Calculated properties

Task: estimate the r2SCAN+rVV10 result for Y4GeBi2Se (P2/m).
Answer: wavelength of the reflectance dip 490 nm and reflectivity at the dip 34 %

Q: What does r2SCAN+rVV10 give for C15H13FN2O (C2)?
A: The C 2p PDOS per atom integrated over occupied states is 2.7, the carbon 2p band centre (filled states only, valence band top at zero) is -4.41 eV, the H 1s PDOS per atom integrated over occupied states is 0.7, the hydrogen 1s band centre (filled states only, valence band top at zero) is -5.50 eV, the O 2p PDOS per atom integrated over occupied states is 4.7 and the oxygen 2p band centre (filled states only, valence band top at zero) is -2.65 eV.